Calculated properties

Q: What does HSE06 give for a N substitutional on O complexed with a Ca substitutional on Zr (NO–CaZr) in baddeleyite (ZrO$_2$) (charge +2, spin 1/2, on the O site with 3 Zr at a mean 2.09 Å, about C1 symmetry, nucleus: Zr with 7 O at 2.03 to 2.27 Å and 1 N at 2.58 Å, 2.58 Å from the atom with the most spin)?
A: The C$_Q$(⁹¹Zr) is 37.2 MHz, the quadrupolar asymmetry parameter η$_Q$ is 0.72, the net unpaired spin inside the atomic Voronoi polyhedron is 0.002 electrons, the N$_s$↑ − N$_s$↓ in the atom's PAW sphere is 0.001 electrons and the d-orbital spin population in the atom's PAW sphere is -0.001 electrons.

Q: What does ωB97X-D3(BJ) give for the gas-phase oxidative addition NbHCp2 + NH3 → NbH2(NH2)Cp2?
A: The net atomic charge of Nb in the product from Hirshfeld population analysis is 0.55 e.

Q: What does r2SCAN give for tungsten interstitial in amorphous Si$_3$N$_4$ (net charge +1, Fermi energy at midgap, cell average over ground-state sites) (remark: not checked against measurements; a learned potential made the glass; the guest binds to a flaw of the glass in some cells; the glass settled further in some cells)?
A: The E$_{sol}$ (ref. bulk W) is 3.57 eV and the solution energy referenced to the isolated W atom is -4.35 eV.

Q: What does r²SCAN+rVV10 give for the reaction PH3(g) → PH2* + H* (dissociative adsorption; PH2 goes to the Al atom and H to the N atom) at two top atoms that face each other across a trough (bare Al and bare N) on pristine AlN(10$\bar{1}$0) (1.23 nm² supercell) (remark: charges from the smooth valence density)?
A: The AIM charge of the reacting Al atom in the transition structure is 2.36 e, the AIM charge of the reacting N atom in the transition structure is -2.24 e, the AIM charge of the reacting P atom in the transition structure is 0.73 e and the AIM charge of the reacting H atom in the transition structure is 0.06 e.

Task: estimate the HSE06 ΔSCF result for a Si atom (bonded to 1 H at 1.67 Å, 3 Si at 2.34 Å and 1 Ge at 2.59 Å; bonded to the added H; 7.8 Å into the Si0.75Ge0.25 from the other interface) at interstitial H (charge -1; 7.7 Å into the Si0.75Ge0.25 from the interface) in a stack of pseudomorphic Si on Si0.75Ge0.25(001) (remark: atoms' shifts narrowly missed their lab check; one small model of the interface; the frozen core made Si's shifts 12% too large in test molecules).
Answer: Si 2p BE shift vs. the same atom without the defect -0.43 eV

Q: What does r2SCAN give for crystalline InGaZnO$_4$ (R3m) containing 7.7×10²⁰ cm⁻³ of substitutional Y on 6.25% of the Zn positions (host crystal with unmixed Ga and Zn layers at its undoped r2SCAN lattice constants, regularly spaced neutral dopants, without spin-orbit effects) (remark: not checked against measurements)?
A: The folding-corrected band slope dE/dk at the Fermi surface relative to the undoped band's is 0.99, the retained spectral weight (unfolded band, Fermi surface) is 98 %, the Y character of the band at the Fermi surface is 0.6 % and the projected weight of the undoped band on the atom to be replaced, at the Fermi surface is 0.5 %.

Q: What does r2SCAN give for a Bi substitutional complexed with an Au substitutional (BiSi–AuSi) in Si (total magnetization (μB): 3 for q = +1, 2 for q = 0, metastable minimum for q = 0) (remark: the spin is unsure; a lower electronic state was found; such barriers missed their lab check, and real ones can be far lower)?
A: The Marcus-theory energy barrier to electron capture, initial charge +1 is 1.29 eV, the hole capture barrier E$_b$ (classical, CCD, initial charge state q = 0) is 0.00 eV and the Marcus barrier for valence-band hole capture by the 0 charge state is 0.00 eV.

Task: estimate the r²SCAN on HSE06 geometries result for interstitial Ag in α-Al2O3 [R-3c] (charge +2, spin 1/2, about Ci symmetry, nucleus: O with 4 Al at 1.84 to 1.98 Å, 4.63 Å from the atom with the most spin, mean of 2 alike) (remark: in a test radical the isotropic part was over 25% off the all-electron value).
Answer: ¹⁷O isotropic hyperfine coupling constant -2.58 MHz and anisotropic ¹⁷O hyperfine coupling constant b (A∥ = a + 2b) -1.34 MHz

Task: estimate the TASK result for interstitial H in the near-interface region of a pseudomorphic In$_{0.5}$Ga$_{0.5}$As/InP(001) heterostructure (d = 7.0 Å from interface 1 into InP, 1 P bond(s) for q = +1, 1 In bond(s) for q = -1) (remark: one site in one model; its depth differs with its charge; the same calculation in HSE06 missed its lab check).
Answer: (+1/-1) charge transition level above the VBM of In$_{0.5}$Ga$_{0.5}$As 0.75 eV

Q: What does PBEsol ΔSCF on HSE06 geometries give for an O atom (bonded to 2 Si at 1.60 to 1.66 Å with an angle of 136°; 3.4 Å from the defect's centre; 0.6 Å into the Si from the interface) at a Si dangling bond (backed by three Si, a model of the Pb1 centre) with As in place of the Si (charge 0; 0.5 Å into the Si from the interface) in a stack of SiO$_2$/Si(001) (remark: atoms' shifts narrowly missed their lab check; one small model of the interface; includes this model's interface dipole)?
A: The O 1s core-level shift with respect to the mean binding energy in the interior of a-SiO$_2$ without the defect is -1.44 eV, the initial-state (IS) core-level shift ΔE$_{IS}$ of O 1s, with the mean binding energy inside the defect-free amorphous SiO$_2$ taken as zero is -0.11 eV and the O 1s final-state shift, referenced to the mean peak position in the interior of the pristine amorphous SiO$_2$ is -1.33 eV.

Q: What does PBE0-D3(BJ)//ωB97X-D3(BJ) give for the gas-phase dissociative electron attachment e⁻ + Y(NEtMe)2(OH) → Y(NEtMe)(OH) + NEtMe⁻ (remark: not checked against measurements)?
A: The minimum energy thermochemically required for the reaction at 0 K is 2.83 eV.

Q: What does DD-PBE0 on HSE06 geometries give for a Si substitutional on B complexed with B on the N site (SiB–BN) in h-BN [No. 194] (at the measured lattice, charge 0, spin 1/2, about Cs symmetry, nucleus: N with 3 B at 1.43 to 1.46 Å, 2.54 Å from the atom with the most spin, mean of 2 alike) (remark: the sign means little, as η is near 1)?
A: The ¹⁴N nuclear quadrupole coupling constant is 0.56 MHz.